At the r2SCAN+rVV10 level, Li2BaIrBr8 (P2/m, no. 10) shows a volume per atom of 28 Å³ per atom.
At the r²SCAN level, Na$_{2}$Am(CO$_{3}$)(PO$_{4}$) (P2$_{1}$/m) shows a volume per atom of 14 Å³ per atom.